According to HSE, F on O's site in alpha-TeO2 (P41212) has a distance from the F atom to its nearest neighbour, Te (charge +1) of 1.96 Å, a displacement of the F atom from the lattice site (charge +1) of 0.22 Å, a distance from the F atom to its nearest neighbour, Te (charge -1) of 2.11 Å and a displacement of the F atom from the lattice site (charge -1) of 1.12 Å.